{"formula": "In₃AlP₂As₂", "sg": "#160", "case": "keeping the Ga₃AlP₂As₂ lattice", "xc": "HSE06", "calculated smallest direct gap [eV]": 2.250}
{"formula": "double perovskite cesium sodium yttrium chloride", "xc": "HSE06", "calculated smallest direct gap [eV]": 6.596}
{"formula": "Hf₂Ti₂CN₃", "sg": "#47", "xc": "r2SCAN", "volume [Å³/atom]": 10.8}
{"formula": "ZnRuAs", "sg": "P4/nmm", "xc": "HSEsol", "volume [Å³/atom]": 15.4}
{"formula": "Sr2Zr3O8", "sg": "C2/m", "xc": "r2SCAN", "electron effective mass [m_e]": 1.29}
{"formula": "Ti₇Au", "sg": "#123", "xc": "PET-OMAD-S (machine-learned potential)", "remark": "doubtful: it relaxed to a cell whose proportions differ from the given one's by over 8%", "bulk modulus [GPa]": 112}
{"formula": "AlBN₂", "sg": "#156", "case": "6 GPa", "xc": "PBEsol0", "calculated band gap [eV]": 6.18}
{"formula": "WAl5", "sg": "R32", "xc": "PBEsol", "remark": "without LO-TO splitting", "highest zone-center phonon [cm-1]": 405}
{"formula": "BeZn2Te3", "sg": "Imm2", "xc": "BLYP+U", "static dielectric constant": 11.7}
{"formula": "HfTiMnRu", "sg": "#99", "xc": "PBEsol", "calculated band gap [eV]": 0.00}
{"formula": "Co₄Ni", "sg": "#71", "case": "(100) plane strained biaxially by +2.4%, remaining dimensions unchanged", "xc": "MEAM (force field)", "remark": "without LO-TO splitting", "highest zone-center phonon [cm-1]": 289}
{"formula": "Y3Ru2Au", "sg": "P4/mmm", "case": "-1.5% uniaxial strain along [100]", "xc": "HSE06", "remark": "without LO-TO splitting", "highest zone-center phonon [cm-1]": 220}